| compound | method | remark | result |
|---|---|---|---|
| a-Sn-Zn-Al-Ga-O (cation ratio Sn:Zn:Al:Ga = 42:27:25:6) | r²SCAN+rVV10 | a learned potential made the glass | ε_∞ 3.78; static dielectric constant 12.9 |
| a-Ta-La-Al-O (cation ratio Ta:La:Al = 60:24:16) | r²SCAN+rVV10 | a learned potential made the glass | average Al Born effective charge Z* 3.11 e; average La Born effective charge Z* 4.38 e; average O Born effective charge Z* -2.37 e; average Ta Born effective charge Z* 5.72 e |
| a-Si₀.₆Ca₀.₃₃Al₀.₀₇O₁.₄₅N₀.₁₃ | r²SCAN+rVV10 | a learned potential made the glass | mass density 2.683 g/cm3; tensile modulus 71.956 GPa; cation coordination number (mean) 4.657; average bond distance 1.968 Å; E_form -2.984 eV atom⁻¹ |
| amorphous Fe80.2B11.2Si8.6 | r2SCAN meta-GGA | a learned potential made the glass | harmonic lattice specific heat C_V at 100 K 0.241 J/(g K); harmonic lattice specific heat C_V at 150 K 0.337 J/(g K); harmonic lattice specific heat C_V at 200 K 0.394 J/(g K); harmonic lattice specific heat C_V at 250 K 0.429 J/(g K); harmonic lattice specific heat C_V at 300 K 0.451 J/(g K); harmonic lattice specific heat C_V at 400 K 0.477 J/(g K) |
| amorphous Ge33Se37S30 | r2SCAN meta-GGA | a learned potential made the glass | static dielectric constant 7.675 |
| amorphous B58Si42 oxynitride with 28% N | r2SCAN meta-GGA | a learned potential made the glass | static dielectric constant 4.150 |
| a-IGZO (Ga:In:Zn = 55:23:22) | r²SCAN+rVV10 | a learned potential made the glass | harmonic lattice specific heat C_V at 500 K 0.527 J/(g K); harmonic lattice specific heat C_V at 600 K 0.544 J/(g K) |
| amorphous Zn50Ga23Zr16Al11 oxide | r²SCAN+rVV10 | a learned potential made the glass | mass density 5.109 g/cm3; tensile modulus 101.053 GPa; cation coordination number (mean) 4.567; average bond distance 1.968 Å; E_form -2.285 eV atom⁻¹ |
| a-Al-Si-O (cation ratio Al:Si = 55:45) | r²SCAN+rVV10 | a learned potential made the glass | mass density 2.65 g/cm3 |
| amorphous As33S39Se28 | r²SCAN+rVV10 | a learned potential made the glass; this method failed its lab check; its conductivities tend to be low | vibrational thermal conductivity at 100 K in the Allen–Feldman model 0.126 W/(m·K); vibrational thermal conductivity at 150 K in the Allen–Feldman model 0.134 W/(m·K); vibrational thermal conductivity at 200 K in the Allen–Feldman model 0.138 W/(m·K); vibrational thermal conductivity at 250 K in the Allen–Feldman model 0.140 W/(m·K); vibrational thermal conductivity at 400 K in the Allen–Feldman model 0.142 W/(m·K); vibrational thermal conductivity at 500 K in the Allen–Feldman model 0.142 W/(m·K) |
| amorphous Hf67Al33 oxynitride with 14% N | r²SCAN+rVV10 | a learned potential made the glass; this method failed its lab check; its conductivities tend to be low | vibrational thermal conductivity at 100 K in the Allen–Feldman model 0.370 W/(m·K); vibrational thermal conductivity at 150 K in the Allen–Feldman model 0.528 W/(m·K); vibrational thermal conductivity at 200 K in the Allen–Feldman model 0.655 W/(m·K); vibrational thermal conductivity at 250 K in the Allen–Feldman model 0.752 W/(m·K); vibrational thermal conductivity at 400 K in the Allen–Feldman model 0.915 W/(m·K); vibrational thermal conductivity at 500 K in the Allen–Feldman model 0.967 W/(m·K) |
| amorphous antimony-sulfur (16 at.% Sb and 84 at.% S) | r²SCAN+rVV10 | a learned potential made the glass | average S Born effective charge Z* -0.50 e; average Sb Born effective charge Z* 2.63 e |